Computed values

| Compound | Symmetry | Case | Method | Work function Φ [eV] |
|---|---|---|---|---|
| tetragonal TbCrSi | P4/nmm | (001) surface | r2SCAN | 2.8 |
| TaPt3 | Pmmn | (101) surface | r2SCAN | 5.3 |
| cubic AuGaAl | F-43m | (110) surface | r2SCAN | 4.7 |
| orthorhombic Pt$_{3}$Ga$_{2}$Si$_{4}$ | Pmmn | (031) surface | r2SCAN | 4.8 |
| monoclinic Hf$_{2}$TaNbC$_{4}$ | P2/m | (111) surface | r2SCAN | 3.4 |
| 211 MAX phase Cr$_{2}$AlC | - | (10-12) surface | r2SCAN | 4.2 |
| tetragonal AlGeSe$_{4}$ | I-42m | (001) surface | r²SCAN+rVV10 | 5.7 |
| orthorhombic LaSi | Cmcm | (010) surface | PBEsol | 2.3 |
| tetragonal SrCoGa$_{6}$ | P4/mmm | (111) surface, no spin | r2SCAN | 3.1 |
| MnFe2Sn3 | Cmmm | (221) surface | r2SCAN | 4.2 |
| trigonal Zr$_{3}$C$_{2}$As$_{2}$ | P-3m1 | (0001) surface | r2SCAN | 5.1 |
| hexagonal RePt$_{2}$ | P6$_{3}$/mmc | (10-10) surface | r2SCAN | 5.2 |
| rhombohedral Ti$_{3}$Si$_{2}$N$_{6}$ | R-3m | (0001) surface | r2SCAN | 5.1 |
| rhombohedral Zr$_{3}$B$_{4}$C | R-3m | (10-14) surface | r2SCAN | 3.2 |
| MgWOsZn | F-43m | (110) surface | r2SCAN | 4.5 |
| hexagonal Mg$_{2}$CoNi$_{3}$ | P6$_{3}$/mmc | (10-12) surface | r2SCAN | 3.9 |
| orthorhombic CoPt | Cmcm | (010) surface | r2SCAN | 5.0 |
| (010) TaMoGaB3 surface | Cmcm, no. 63 | - | r2SCAN | 4.1 |
| LaNi2Ir3 | P6/mmm | (21-31) surface, no spin | PBEsol | 4.4 |
| tetragonal SrPd$_{2}$Bi$_{2}$ | P4/nmm | (112) surface | r2SCAN | 3.8 |
| tetragonal SrAl$_{2}$Ge$_{2}$ | I4/mmm | (001) surface | r2SCAN | 1.9 |
| HfGe2 | Cmcm | (010) surface | r2SCAN | 4.3 |
| monoclinic CoSb$_{2}$ | P2$_{1}$/c | (001) surface, no spin | r2SCAN | 4.6 |
| tetragonal ScNi$_{2}$B$_{2}$C | I4/mmm | (112) surface, no spin | r2SCAN | 4.5 |